Computed values

intermetallic ZrCrFe (Amm2, no. 38) | r2SCAN+SOC | MAE density: 0.18 MJ/m³ | E_MAE: 0.027 meV per magnetic atom | anisotropy field: 2.0 T | magnetic hardness parameter: 2.11 | theoretical maximum energy product: 10 kJ/m³
manganese palladium germanide MnPd6Ge (P4/mmm, no. 123) | r2SCAN+SOC | MAE density: -0.17 MJ/m³
rubidium iron bromide RbFe2Br8 (C2/m, no. 12) | r2SCAN meta-GGA | AFM–PM transition temperature T_N: 77 K | Curie-Weiss temperature θ_CW: 79 K
yttrium aluminum oxide Y4Al2O9 (P21/c, no. 14), mobile holes (h⁺) | HSE06+SOC (remark: The holes are so heavy that they may hop rather than move in bands, which the calculation assumes) | maximum power factor per unit relaxation time (PF/τ) at room temperature: 8.6 ×10¹⁰ W/(m K² s) | maximum power factor per unit relaxation time (PF/τ) at 600 K: 9.5 ×10¹⁰ W/(m K² s) | maximum power factor per unit relaxation time (PF/τ) at 900 K: 9.2 ×10¹⁰ W/(m K² s)
intermetallic Fe3Co4 (Cm, no. 8) | r2SCAN+SOC | MAE density: 0.083 MJ/m³ | E_MAE: 0.0058 meV per magnetic atom
rubidium sodium gold arsenide RbNa2Au3As2 (R-3m, no. 166) | r2SCAN+rVV10 | electric field gradient V_zz at Au: -37.6 ×10²¹ V/m² | asymmetry parameter η of the Au EFG tensor: 0.12 | Au quadrupolar coupling magnitude: 498 MHz | highest Au NQR frequency: 249 MHz
europium osmium oxide Eu6OsO12 (R-3, no. 148), Os-189 Moessbauer spectrometry | r2SCAN meta-GGA | Os Mössbauer quadrupole coupling constant e²qQ: -3.09 mm/s | electric field gradient V_zz at Os: -4.34 ×10²¹ V/m² | asymmetry parameter η of the Os EFG tensor: 0.00
MgCoRh2N (P4/mmm) | r2SCAN+SOC | MAE density: 0.96 MJ/m³ | E_MAE: 0.37 meV per magnetic atom
MgReF6 (R-3) | r2SCAN+SOC | MAE density: -2.81 MJ/m³ | E_MAE: -1.8 meV per magnetic atom
amorphous Si0.4N0.4O0.2, Vac_O defect | HSE06 hybrid DFT (remark: this method missed its lab check in oxides; a learned potential made the glass; only 4 of 12 sites gave a value) | standard deviation of the vertical -2 → -1 trap level above the valence band edge, taken over sites: 0.20 eV
intermetallic CaY5Mg6 (Immm, no. 71) | r2SCAN meta-GGA | electric field gradient V_zz at Ca: 0.29 ×10²¹ V/m² | asymmetry parameter η of the Ca EFG tensor: 0.80 | Ca quadrupolar coupling magnitude: 0.284 MHz | highest Ca NQR frequency: 0.057 MHz
intermetallic MgPd2Au (P4/mmm, no. 123) | r2SCAN meta-GGA | electric field gradient V_zz at Au: -10.2 ×10²¹ V/m² | asymmetry parameter η of the Au EFG tensor: 0.00 | Au quadrupolar coupling magnitude: 135 MHz | highest Au NQR frequency: 67.7 MHz
chalcopyrite ZnSnN2 | GW (G₀W₀@r2SCAN) | calculated band gap: 1.12 eV
rock-salt YN (Fm-3m, no. 225), O_N defect, in the growth limit that most favours this defect | r2SCAN with HSE06 band edges (remark: further charges may be stable; Its formation energy is below zero at every Fermi level, so either the crystal takes up this defect in bulk, or a competing phase that would limit it isn't listed) | energy of formation for net charge 0 with the electron chemical potential at the VBM: -0.58 eV
Ba1 La2 O14 Te5 (C2/c, no. 15) | r2SCAN meta-GGA | hole polaron coupling constant (Froehlich alpha): 6.16
Pnma Bi2S3(100) on F-43m BeSe(100) | r2SCAN+rVV10 with HSE06 band edges | conduction band offset ΔE_c (positive if lower in the substrate): -2.95 eV